DFT results

formula & space group & system & theory & result \\
\hline
Cr$_2$Hf$_4$CN$_5$ & P$\bar{3}$m1 & neutral hafnium-site vacancy (V$_\text{Hf}$) (next to 3 C and 3 N), 48-atom host supercell & HSE12s & net μ$_{spin}$ per cell 21.09 Bohr magnetons; largest local magnetic moment (spin contribution) 2.655 Bohr magnetons \\
Pd$_5$Ba & P6/mmm & copper on the palladium site (Cu$_\text{Pd}$) (8-fold site), sublattice concentration 1/30 & GGA-PBEsol & density of states within about 0.4 eV of the Fermi energy 0.853 states/eV per atom \\
AlIn$_2$(001) & C2/c & 11.1-Å-thick slab & HISS & electron work function 4.04 eV \\
Na$_5$H$_4$F & C2/m & - & PET-MAD-S 1.6 (machine-learned potential) & V/N 13.2 Å^3/atom \\